Within r2SCAN+rVV10, Lu-substituted Al₀.₇₅Sc₀.₂₅N in the zinc blende structure, with a Lu cation site fraction of 8.33% (no applied stress, one SQS realization with cell contents Al₃₂Sc₁₂Lu₄N₄₈) is found to have a mean Bader charge on Al atoms of 2.48 e, a mean Bader charge on Sc atoms of 1.86 e, a mean Bader charge on Lu atoms of 1.90 e and a mean Bader charge on N atoms of -2.28 e.
Within r2SCAN+rVV10, Pca2_1 Hf₀.₅Zr₀.₅O₂:(Al,Ga) with 3.12% Al and 3.12% Ga on the cation sublattice and 1.56% charge-compensating V_O on the O sublattice (no applied stress, one SQS realization with cell contents Hf₁₅Zr₁₅AlGaO₆₃) is found to have a mean Bader charge on Al atoms of 2.59 e, a mean Bader charge on Hf atoms of 2.73 e, a mean Bader charge on Zr atoms of 2.69 e, a mean Bader charge on Ga atoms of 2.02 e and a mean Bader charge on O atoms of -1.36 e.
Within r2SCAN+rVV10, wurtzite AlN with 8.33% Lu on the cation sublattice ((0001) film, 0% biaxial strain, one Al₄₄Lu₄N₄₈ SQS) is found to have a mean Bader charge on Al atoms of 2.50 e, a mean Bader charge on Lu atoms of 1.93 e and a mean Bader charge on N atoms of -2.45 e.
Lu-doped rocksalt Al₀.₆₇Sc₀.₃₃N with 16.7% of the cation sites substituted (no applied stress, one SQS realization with cell contents Al₂₄Sc₁₆Lu₈N₄₈) was studied in r2SCAN+rVV10, where its mean Bader charge on Al atoms equals 2.51 e, its mean Bader charge on Sc atoms equals 1.89 e, its mean Bader charge on Lu atoms equals 1.93 e and its mean Bader charge on N atoms equals -2.21 e.